Simulation summary

We ran PBEsol ΔSCF on r2SCAN+rVV10 geometries on an N atom (in C4H14HfN3; bonded to 2 C and Hf; one of 2 alike) of the adsorbed product of the step N-Hf(NMe2)3* + NH3 → N-Hf(NH2)(NMe2)2* + HNMe2 (earlier: Hf(NMe2)4 binds at N-H and loses NMe2 as HNMe2) on β-Si3N4(0001) with 6.0 NH2 and 6.0 NH per nm² (coverage 0.67 per nm²) (remark: its lab check passed, but had no case like this; the product may have lower forms) and found that its EB(N 1s) (adsorbate-free surface E_vac = 0, calibrated to one experimental line) is 401.35 eV and its N 1s binding energy shift relative to the substrate peak is 0.80 eV.
We ran PBEsol ΔSCF on r2SCAN+rVV10 geometries on an N atom (in C6H6N; bonded to H and C, and to Ru of the surface) of the adsorbed product of the step aniline → NHPh* + H* (aniline dissociates at a bond to H) on clean (0001) surface of ruthenium (coverage 0.99 per nm²) (remark: its lab check passed, but had no case like this; the product may have lower forms) and found that its N 1s binding energy (referenced to the Fermi level, calibrated to one measured line) is 397.56 eV.
We ran PBEsol ΔSCF on r2SCAN+rVV10 geometries on a surface N atom (bonded to 3 H and Al; donating an H bond to Cl, donating an H bond to N; 0.1 Å above the adsorbate-free surface's top heavy atom) beside reacted HCl (split into Cl (with no bond to the surface) and H (on N)) on AlN(10-10) with one NH2 on each surface Al atom and one H on each surface N atom (coverage 1.08 per nm²) (remark: its lab check passed, but had no case like this; other products may be lower) and found that its EB(N 1s) (adsorbate-free surface E_vac = 0, calibrated to one experimental line) is 403.87 eV and its N 1s binding energy shift relative to the substrate peak is 2.93 eV.
When an N atom (bonded to 2 H and C, and to Ru of the surface) of intact adsorbed MeNH2 on pristine RuAl (110) facet (coverage 1.00 per nm²) is calculated with r2SCAN ΔSCF on r2SCAN+rVV10 geometries (remark: its lab check passed, but had no case like this), the N 1s binding energy (referenced to the Fermi level, calibrated to one measured line) is 400.08 eV.
We ran PBEsol ΔSCF on r2SCAN+rVV10 geometries on an N atom (in C8H25N4Zr; bonded to 2 C and Zr; one of 2 alike) of reacted Zr(NMe2)4 (turned into C8H25N4Zr (with H from the slab, on Ga and O)) on a-InGaZnO4 with OH coverage of 6.9 nm⁻² (coverage 0.86 per nm²) (remark: its lab check passed, but had no case like this; one small patch, and a learned potential made the glass; the surface is metastable, as it has a lower form; other products may be lower) and found that its EB(N 1s) (adsorbate-free surface E_vac = 0, calibrated to one experimental line) is 402.42 eV.
We ran HSE06 ΔSCF on r2SCAN+rVV10 geometries on an N atom (in C8H26N4Sn; bonded to H, 2 C and Sn; donating an H bond to O) of reacted Sn(NMe2)4 (turned into C8H26N4Sn (with H2 from the slab, on O)) on silanol-terminated α-quartz SiO2(0001) slab (geminal SiOH: 9.7 nm⁻²) (coverage 0.70 per nm²) (remark: its lab check passed, but had no case like this; other products may be lower) and found that its EB(N 1s) (adsorbate-free surface E_vac = 0, calibrated to one experimental line) is 405.57 eV.
We ran RPBE ΔSCF on r2SCAN+rVV10 geometries on an N atom (in C6H18HfN3; bonded to 2 C and Hf) of the adsorbed product of the step Hf(NMe2)4 → Hf(NMe2)3* + NMe2* on bare Ir(111) (coverage 0.98 per nm²) (remark: its lab check passed, but had no case like this; the product may have lower forms; the hole is probably overscreened in this small cell) and found that its N 1s binding energy (referenced to the Fermi level, calibrated to one measured line) is 398.01 eV.
When an N atom (in C6H17HfN2O; bonded to 2 C and Hf; one of 2 alike) of the adsorbed product of the step O-Hf(NEtMe)3* + H2O → O-Hf(NEtMe)2(OH)* + HNEtMe (earlier: Hf(NEtMe)4 binds at O-H and loses NEtMe as HNEtMe) on hydroxyl-terminated α-Al2O3(0001) at a bridging OH coverage of 15.3 nm⁻² (coverage 0.73 per nm²) is calculated with r2SCAN ΔSCF on r2SCAN+rVV10 geometries (remark: its lab check passed, but had no case like this; the product may have lower forms), the EB(N 1s) (adsorbate-free surface E_vac = 0, calibrated to one experimental line) is 401.42 eV.
We ran PBEsol ΔSCF on r2SCAN+rVV10 geometries on an N atom (in C6H15HfN2; bonded to 2 C and Hf, and to Hf of the surface; N-C 1.47 to 1.49 Å, N-Hf 2.16 Å, N-surface Hf 2.49 Å) of the adsorbed product of the step O-Hf(NEtMe)3* → O-Hf(NEtMe)(NMeCHMe)* + HNEtMe (earlier: Hf(NEtMe)4 binds at O-H and loses NEtMe as HNEtMe) on hydroxylated (-111) surface of monoclinic HfO2 with 2.3 terminal and 2.3 bridging OH groups per nm² (coverage 0.76 per nm²) (remark: its lab check passed, but had no case like this; the product may have lower forms) and found that its EB(N 1s) (adsorbate-free surface E_vac = 0, calibrated to one experimental line) is 403.40 eV.
We ran HSE06 ΔSCF on r2SCAN+rVV10 geometries on an N atom (in C6H18HfN3; bonded to 2 C and Hf; one of 3 alike) of the adsorbed product of the step S-H* + Hf(NMe2)4 → S-Hf(NMe2)3* + HNMe2 on zinc-blende ZnS(110), with one H2S for each top Zn, a third of them split into SH and H (coverage 0.82 per nm²) (remark: its lab check passed, but had no case like this; the surface is metastable, as it has a lower form; the product may have lower forms) and found that its EB(N 1s) (adsorbate-free surface E_vac = 0, calibrated to one experimental line) is 402.30 eV.
When an N atom (bonded to H and 2 C) of gaseous pyrrole (isolated molecule) is calculated with r2SCAN ΔSCF on r2SCAN+rVV10 geometries, the N 1s CEBE (vs. vacuum, calibrated to one measured line) is 406.17 eV, the ΔEB(N 1s) relative to N bound to 3 H in NH3(g) is 0.65 eV, the initial-state N 1s chemical shift referenced to N bonded to 3 H atoms in the free NH3 molecule is 1.88 eV and the screening contribution to the N 1s binding energy shift with respect to N bound to 3 H atoms in gaseous NH3 is -1.23 eV.
When an N atom (in C6H18N3Si; bonded to 2 C and Si, and to Si of the surface) of reacted SiH(NMe2)3 (split into C6H18N3Si (on Si) and H (on Ni)) on bare NiSi(010), in the setting Pnma, whose b is the shortest axis (coverage 0.89 per nm²) is calculated with RPBE ΔSCF on r2SCAN+rVV10 geometries (remark: its lab check passed, but had no case like this; the thin slab distorts; the surface is metastable, as it has a lower form; other products may be lower), the N 1s binding energy (referenced to the Fermi level, calibrated to one measured line) is 400.14 eV.
When an N atom (bonded to 2 C and Ta; N-C 1.45 to 1.46 Å, N-Ta 1.98 Å) of intact adsorbed Ta(NMe2)5 on OH/H-terminated Si(100)-(2×1) (one of each per dimer, all OH on the same side of the dimer row) (coverage 0.85 per nm²) is calculated with r2SCAN ΔSCF on r2SCAN+rVV10 geometries (remark: its lab check passed, but had no case like this), the EB(N 1s) (adsorbate-free surface E_vac = 0, calibrated to one experimental line) is 402.67 eV.
When a surface N atom (bonded to 5 Ti, and to In of the adsorbate; level with the adsorbate-free surface's top heavy atom) beside intact adsorbed InMe3 on bare TiN(100) (coverage 0.86 per nm²) is calculated with r2SCAN ΔSCF on r2SCAN+rVV10 geometries (remark: its lab check passed, but had no case like this), the N 1s binding energy (referenced to the Fermi level, calibrated to one measured line) is 397.10 eV, the N 1s binding energy shift relative to the substrate peak is -0.12 eV, the initial-state part of BE(N 1s) − BE(substrate N 1s) is -0.05 eV and the final-state (screening) contribution to the N 1s binding energy shift from the substrate line is -0.07 eV.
We ran r2SCAN ΔSCF on r2SCAN+rVV10 geometries on an N atom (bonded to 2 C and Sn, and to Mo of the surface; one of 2 alike) of intact adsorbed Sn(NMe2)4 on clean (110) surface of molybdenum (coverage 0.89 per nm²) (remark: its lab check passed, but had no case like this; at best metastable, as a reacted form is lower) and found that its N 1s binding energy (referenced to the Fermi level, calibrated to one measured line) is 398.04 eV.
We ran RPBE ΔSCF on r2SCAN+rVV10 geometries on an N atom (bonded to 2 C and Sn; one of 4 alike) of gaseous tetrakis(dimethylamido)tin (Sn(NMe2)4) (isolated molecule) and found that its N 1s CEBE (vs. vacuum, calibrated to one measured line) is 403.32 eV and its ΔEB(N 1s) relative to N bound to 3 H in NH3(g) is -2.20 eV.
We ran PBEsol ΔSCF on r2SCAN+rVV10 geometries on an N atom (bonded to 2 C and Ti) of intact adsorbed Ti(NMe2)4 on pristine MgO (100) facet (coverage 0.71 per nm²) (remark: its lab check passed, but had no case like this) and found that its EB(N 1s) (adsorbate-free surface E_vac = 0, calibrated to one experimental line) is 402.27 eV.
When an N atom (bonded to 6 Ti at 2.10 to 2.18 Å; 3.6 Å into the electrode from the electrode's outer plane) in a stack of metal-insulator-metal stack of monoclinic (001) HfO2 with (111) TiN electrodes is calculated with LAK ΔSCF on r2SCAN geometries (remark: atoms' shifts narrowly missed their lab check; one small model of the interface), the N 1s binding energy relative to the Fermi level, calibrated to one measured line is 397.00 eV and the N 1s core-level shift (CLS) with respect to the mean line inside the electrode is 0.00 eV.
When the (0001) surface of GaN with three fluorine atoms for every four outermost gallium atoms is calculated with r2SCAN ΔSCF on r2SCAN+rVV10 geometries (remark: its lab check passed, but had no case like this; the slab has an unscreened polarization field), the BE(N 1s) relative to E_vac for interior atoms ~6 Å beneath the surface (single-line experimental calibration) is 404.15 eV.